{"compound": "bilayer CaBr2 with CdI2-type layers stacked antiparallel in AbC AcB order", "system": "atomic planes listed from the bottom, A/B/C for anions and a/b/c for cations", "method": "optB86b-vdW", "remark": "not checked against measurements", "electrostatic potential step (vacuum above minus below) [mV]": -34.2, "interlayer shear mode of rigid layers [cm-1]": 15.3, "interlayer breathing mode of rigid layers [cm-1]": 29.5, "mean electrostatic potential at the upper layer's atoms minus the lower's [mV]": -32.9}
{"compound": "bilayer of GaSe-type In2SeTe (Se-In-In-Te from the bottom) in AbbA CaaC stacking", "system": "atomic planes listed from the bottom, A/B/C for anions and a/b/c for cations", "method": "optB86b-vdW", "remark": "not checked against measurements", "electrostatic potential step (vacuum above minus below) [mV]": 517.0, "interlayer shear mode of rigid layers [cm-1]": 12.0, "interlayer breathing mode of rigid layers [cm-1]": 21.6}
{"compound": "heterobilayer of SnSSe over HfSe2, stacked AbC BaC, with atomic planes Se, Sn, S from the bottom up in the upper layer", "system": "site order bottom to top, uppercase = anion, coherently strained layers", "method": "optB86b-vdW", "remark": "not checked against measurements", "electrostatic potential step (vacuum above minus below) [mV]": -400.8, "interlayer shear mode of rigid layers [cm-1]": 11.6, "interlayer breathing mode of rigid layers [cm-1]": 28.2}
{"compound": "a bilayer of α-In2Se3-type Al2Te3 (fourfold side down) in AbBcA BaAcB stacking", "system": "sites lettered from the bottom, anions in capitals", "method": "rev-vdW-DF2", "remark": "not checked against measurements; rough, as the gap is nearly or fully closed", "electrostatic potential step (vacuum above minus below) [mV]": -2093.7, "interlayer shear mode of rigid layers [cm-1]": 11.9, "interlayer breathing mode of rigid layers [cm-1]": 21.2}
{"compound": "bilayer of GaSe-type GaInS2 (S-Ga-In-S from the bottom) midway between AbbA BaaB and AbbA CbbC stacking", "system": "atomic planes listed from the bottom, A/B/C for anions and a/b/c for cations", "method": "HSE06-D3(BJ) on r²SCAN+rVV10 geometries", "remark": "not checked against measurements", "electrostatic potential step (vacuum above minus below) [mV]": -828.9}
{"compound": "a bilayer of GaSe-type GaInTe2 (Te-Ga-In-Te from the bottom) midway between AbbA BccB and AbbA CaaC stacking", "system": "sites lettered from the bottom, anions in capitals", "method": "rev-vdW-DF2", "remark": "not checked against measurements", "electrostatic potential step (vacuum above minus below) [mV]": -165.5}
{"compound": "bilayer of GaSe-type Ga2SSe (Se-Ga-Ga-S from the bottom) on HfS2 in AbC BccB stacking", "system": "site order bottom to top, uppercase = anion, coherently strained layers", "method": "rev-vdW-DF2", "remark": "not checked against measurements", "electrostatic potential step (vacuum above minus below) [mV]": -215.9, "interlayer shear mode of rigid layers [cm-1]": 11.8, "interlayer breathing mode of rigid layers [cm-1]": 29.1}
{"compound": "parallel bilayer of GaSe-type InTe in AbbA BccB stacking", "system": "atomic planes listed from the bottom, A/B/C for anions and a/b/c for cations", "method": "rev-vdW-DF2", "remark": "not checked against measurements", "electrostatic potential step (vacuum above minus below) [mV]": -44.3, "interlayer shear mode of rigid layers [cm-1]": 12.4, "interlayer breathing mode of rigid layers [cm-1]": 20.3, "mean electrostatic potential at the upper layer's atoms minus the lower's [mV]": -45.2}
{"compound": "bilayer of GaSe-type GaInSe2 (Se-In-Ga-Se from the bottom) on SnSe2 midway between AbC AccA and AbC BaaB stacking", "system": "site order bottom to top, uppercase = anion, coherently strained layers", "method": "rev-vdW-DF2", "remark": "not checked against measurements", "electrostatic potential step (vacuum above minus below) [mV]": 281.5}
{"compound": "antiparallel bilayer of GaSe-type AlSe on SnS2 in AbC AccA stacking", "system": "site order bottom to top, uppercase = anion, coherently strained layers", "method": "rev-vdW-DF2", "remark": "not checked against measurements", "electrostatic potential step (vacuum above minus below) [mV]": 175.1, "interlayer shear mode of rigid layers [cm-1]": 17.8, "interlayer breathing mode of rigid layers [cm-1]": 32.1}
{"compound": "parallel bilayer of CdI2-type ZnBr2 on GaSe midway between AbbA BcA and AbbA CaB stacking", "system": "site order bottom to top, uppercase = anion, coherently strained layers", "method": "optB86b-vdW", "remark": "not checked against measurements", "electrostatic potential step (vacuum above minus below) [mV]": 69.2}
{"compound": "ZrSSe(S-Zr-Se)/HfSe2 in AbC BcA stacking, ZrSSe on top and its atoms listed from the bottom", "system": "site order bottom to top, uppercase = anion, coherently strained layers", "method": "optB86b-vdW", "remark": "not checked against measurements", "electrostatic potential step (vacuum above minus below) [mV]": -92.7, "interlayer shear mode of rigid layers [cm-1]": 9.6, "interlayer breathing mode of rigid layers [cm-1]": 29.9}
{"compound": "SnSSe(S-Sn-Se)/SnS2 in AbC BcA stacking, SnSSe on top and its atoms listed from the bottom", "system": "site order bottom to top, uppercase = anion, coherently strained layers", "method": "rev-vdW-DF2", "remark": "not checked against measurements", "electrostatic potential step (vacuum above minus below) [mV]": 330.2, "interlayer shear mode of rigid layers [cm-1]": 15.9, "interlayer breathing mode of rigid layers [cm-1]": 30.8}
{"compound": "bilayer of BiTeCl (Te-Bi-Cl from the bottom) in AbC BcA stacking", "system": "atomic planes listed from the bottom, A/B/C for anions and a/b/c for cations", "method": "rev-vdW-DF2", "remark": "not checked against measurements", "electrostatic potential step (vacuum above minus below) [mV]": -1905.6, "interlayer shear mode of rigid layers [cm-1]": 12.3, "interlayer breathing mode of rigid layers [cm-1]": 22.9}
{"compound": "antiparallel bilayer of CdI2-type ZnBr2 on SnSe2 in AbC CbA stacking", "system": "site order bottom to top, uppercase = anion, coherently strained layers", "method": "HSE06-D3(BJ) on r²SCAN+rVV10 geometries", "remark": "not checked against measurements", "electrostatic potential step (vacuum above minus below) [mV]": 37.9}
{"compound": "bilayer of H-WSTe (S-W-Te from the bottom) on H-WSTe (Te-W-S from the bottom) in AbA BcB stacking", "system": "atomic planes listed from the bottom, A/B/C for anions and a/b/c for cations", "method": "HSE06-D3(BJ) on r²SCAN+rVV10 geometries", "remark": "not checked against measurements", "electrostatic potential step (vacuum above minus below) [mV]": -70.3}